Computed values

Crystal; Space group; Method; Result
Sn2CuMg3Y3; P-62m, hexagonal; r2SCAN; "EFG tensor eigenvalue Vzz for Cu 0.61 ×10²¹ V/m²; ηQ(Cu) 0.00; size of the Cu NMR quadrupolar coupling CQ 3.27 MHz; highest-frequency Cu NQR line 1.63 MHz; EFG tensor eigenvalue Vzz for Sn -8.81 ×10²¹ V/m²; ηQ(Sn) 0.00"
Mo4SiB; P4/mcc; r2SCAN; "EFG tensor eigenvalue Vzz for Mo 3.47 ×10²¹ V/m²; ηQ(Mo) 0.38; size of the Mo NMR quadrupolar coupling CQ 1.84 MHz; highest-frequency Mo NQR line 0.539 MHz; EFG tensor eigenvalue Vzz for Si 3.31 ×10²¹ V/m²; ηQ(Si) 0.00"
Al8RhY2; P4/mmm, tetragonal; r2SCAN; "EFG tensor eigenvalue Vzz for Y -0.42 ×10²¹ V/m²; ηQ(Y) 0.00; EFG tensor eigenvalue Vzz for Rh -0.51 ×10²¹ V/m²; ηQ(Rh) 0.00"
Mg2RhAu5; Pbam; r2SCAN; "EFG tensor eigenvalue Vzz for Mg -0.29 ×10²¹ V/m²; ηQ(Mg) 0.78; size of the Mg NMR quadrupolar coupling CQ 1.41 MHz; highest-frequency Mg NQR line 0.387 MHz; EFG tensor eigenvalue Vzz for Rh -4.67 ×10²¹ V/m²; ηQ(Rh) 0.12"
FeTlP3O9; P1, triclinic; r2SCAN+U; "EFG tensor eigenvalue Vzz for Tl -10.5 ×10²¹ V/m²; ηQ(Tl) 0.12; EFG tensor eigenvalue Vzz for Fe 19.5 ×10²¹ V/m²; ηQ(Fe) 0.43"
SnZnMg6; Amm2, orthorhombic; r2SCAN; "EFG tensor eigenvalue Vzz for Zn 2.55 ×10²¹ V/m²; ηQ(Zn) 0.16; size of the Zn NMR quadrupolar coupling CQ 7.53 MHz; highest-frequency Zn NQR line 2.25 MHz; EFG tensor eigenvalue Vzz for Sn 4.60 ×10²¹ V/m²; ηQ(Sn) 0.42"
NbScB3; Cmcm, orthorhombic; r2SCAN; "EFG tensor eigenvalue Vzz for Sc 1.18 ×10²¹ V/m²; ηQ(Sc) 0.19; size of the Sc NMR quadrupolar coupling CQ 6.30 MHz; highest-frequency Sc NQR line 1.34 MHz; EFG tensor eigenvalue Vzz for Nb 6.15 ×10²¹ V/m²; ηQ(Nb) 0.38"
Zn9Cu4Sr; I4/mcm, tetragonal; r2SCAN; "EFG tensor eigenvalue Vzz for Sr 0.34 ×10²¹ V/m²; ηQ(Sr) 0.00; size of the Sr NMR quadrupolar coupling CQ 2.54 MHz; highest-frequency Sr NQR line 0.424 MHz; EFG tensor eigenvalue Vzz for Cu -0.94 ×10²¹ V/m²; ηQ(Cu) 0.71"